| Compound | Space group | Functional | Result |
|---|---|---|---|
| Fr2RbAmCl6 | Fm-3m | r2SCAN+rVV10 shifted to the HSE06 gap | refractive index at long wavelengths 1.59; electronic permittivity 2.53; refractive index at 589 nm 1.61; Abbe number 48; onset of direct absorption at 1 per μm 3.20 eV; calculated onset above band gap 0.09 eV |
| NaLi2IrCl8 | P-1 | hybrid DFT (HSE06) | calculated band gap 0.61 eV |
| ordered Hg0.5Cd0.5Te | I-42d | GW (G0W0@r2SCAN) | calculated band gap 0.73 eV |
| manganese chromate (MnCrO4) | C2/m | r2SCAN+U | energy above hull 85 meV/atom; density 3.65 g/cm³ |
| LaRh6Ge3Sb | P-6m2 | DFT (r2SCAN) | plasma frequency 3.25 eV; rms Fermi velocity 4.14 ×10⁵ m/s; resistivity times mean free path 20.7 ×10⁻¹⁶ Ω m²; lowest plasma frequency 2.98 eV; highest plasma frequency 3.73 eV; resistivity times mean free path along best axis 16.1 ×10⁻¹⁶ Ω m² |
| RhIr2Pt2 | C2/m | DFT (r2SCAN) | reflectance (450 nm) 76 %; reflectance (550 nm) 77 %; reflectance (633 nm) 78 %; reflectance (650 nm) 78 % |
| W3Co20B6 | Fm-3m | DFT (r2SCAN) | site moments (B) -0.07 μB |
| TaMnB3 | Cmcm | DFT (r2SCAN) | shear modulus 219 GPa; Young's modulus 515 GPa; Poisson ratio 0.18; density 10 g/cm³; hydrostatic bulk modulus 265 GPa; universal anisotropy index 0.07 |
| Y2B3C | Pmm2 | DFT (r2SCAN) | wavelength (dip in reflectance) 720 nm; reflectance (dip in reflectance) 34 % |
| Sr2PtCuAl4 | Amm2 | DFT (r2SCAN) | volume 22.0 Å³/atom |
| Tl2PbThSe4 | P2/m | r2SCAN+rVV10 | distance to the next valence band 0.90 eV |
| C9H8BrNO2 | P-1 | r2SCAN+rVV10 | mean Bader basin volume (C) 10.2 Å³; mean Bader basin volume (H) 5.7 Å³; mean Bader basin volume (O) 16.0 Å³; mean Bader basin volume (N) 7.2 Å³; mean Bader basin volume (Br) 33.9 Å³ |
| TaPdAu | Imm2 | DFT (r2SCAN) | formation energy -0.32 eV/atom |
| ZrZn2Ga | P4/mmm | DFT (r2SCAN) | interband ε2 (3 eV) 20; interband ε2 (5 eV) 13 |
| CsBaCrF6 | Imma | r2SCAN+U | mean spins with what they induce (Cr) 3 μB |
| Ca6Ni5O15 | C2 | r2SCAN+U | electrons per atom (filled shells, Ni 3d) 8.0; band centre from the valence band top (filled shells, Ni 3d) -3.95 eV; electrons per atom (filled shells, O 2p) 5.1; band centre from the valence band top (filled shells, O 2p) -2.90 eV |